According to r2SCAN, AlGa2P2Sb (Cm) has a polycrystalline transverse sound velocity of 3.320 km s⁻¹ and a Debye temperature from elastic constants of 386.0 K.

According to MACE-MPA-0 (machine-learned potential), ordered Hf0.75Zr0.25B (Cm) has a polycrystalline transverse sound velocity of 3.395 km s⁻¹ and a Debye temperature from elastic constants of 476.3 K.

According to LDA, Al2AsSbO8 (Cmmm) has a polycrystalline transverse sound velocity of 5.032 km s⁻¹ and a Debye temperature from elastic constants of 788.4 K.

At the PBEsol level, Mg5SSe4 (Immm) shows a polycrystalline transverse sound velocity of 3.412 km s⁻¹ and a Debye temperature from elastic constants of 416.7 K.

At the PET-MAD-S 1.6 (machine-learned potential) level, ordered Ta5Mo0.5W0.5 (C2/m) shows a polycrystalline transverse sound velocity of 1.722 km s⁻¹ and a Debye temperature from elastic constants of 221.4 K.

At the PBEsol level, Cs2LiIrCl6 (Fm-3m) shows a polycrystalline transverse sound velocity of 1.602 km s⁻¹ and a Debye temperature from elastic constants of 182.6 K.

According to PBEsol, Nb2Co3O8 (P-1) has a polycrystalline transverse sound velocity of 3.163 km s⁻¹ and a Debye temperature from elastic constants of 482.2 K.

At the PBEsol level, ZnHgMg2Te2S2 (Fmm2) shows a polycrystalline transverse sound velocity of 1.839 km s⁻¹ and a Debye temperature from elastic constants of 205.4 K.

According to MACE-MPA-0 (machine-learned potential), Ru2NbHf3 (I-4m2) has a polycrystalline transverse sound velocity of 2.109 km s⁻¹ and a Debye temperature from elastic constants of 268.3 K.

At the PBEsol level, AlLaS2 (Pmn21) shows a polycrystalline transverse sound velocity of 3.157 km s⁻¹ and a Debye temperature from elastic constants of 379.1 K.

At the PBEsol level, Ge7C (Pmm2) shows a polycrystalline transverse sound velocity of 3.179 km s⁻¹ and a Debye temperature from elastic constants of 388.0 K.

According to MACE-MPA-0 (machine-learned potential), Mg3Zn2S3Se2 (Cm) has a polycrystalline transverse sound velocity of 2.593 km s⁻¹ and a Debye temperature from elastic constants of 302.3 K.